DFT results

| Formula | Space group | System | Method | Result |
|---|---|---|---|---|
| cubic ScNiZn$_3$ | Pm-3m | neutral Zn self-interstitial, 30-atom cell | HSE06 | density of states within about 0.4 eV of the Fermi level 0.329 states/eV per atom |
| Ti2RuZn | P4/mmm | neutral H interstitial, 32-atom cell | PBEsol | density of states within about 0.4 eV of the Fermi level 0.567 states/eV per atom |
| hexagonal Y$_6$NiSn$_2$ | P-62m | neutral antisite Ni on the Sn sublattice, 27-atom cell | PBEsol | density of states within about 0.4 eV of the Fermi level 1.222 states/eV per atom; spin polarisation near the Fermi level 1.48 %; largest spin moment on one atom 0.085 μB |
| cubic Cr$_4$GeSe$_8$ | F-43m | neutral antisite Se on the Cr sublattice, 26-atom cell | LDA | density of states within about 0.4 eV of the Fermi level 0.271 states/eV per atom; spin polarisation near the Fermi level 50.92 %; net spin moment of the cell 19.95 μB; largest spin moment on one atom 3.223 μB |
| monoclinic LaAg$_8$Zn$_4$ | C2/m | neutral Ag self-interstitial, 26-atom cell | r²SCAN | density of states within about 0.4 eV of the Fermi level 0.351 states/eV per atom |
| BaSr2Au3In9 | Fmm2 | - | r²SCAN | density of states within about 0.4 eV of the Fermi level 0.383 states/eV per atom; energy of mixing from BaAuIn3 and SrAuIn3 in the I4mm structure 2.580 meV/atom |
| hexagonal BaNi$_3$Zn$_2$ | P6/mmm | - | WC+SOC | density of states within about 0.4 eV of the Fermi level 0.528 states/eV per atom |
| RhSn2 | I4/mcm | As substituting for Sn, 1 in 16 | r²SCAN | density of states within about 0.4 eV of the Fermi level 0.370 states/eV per atom |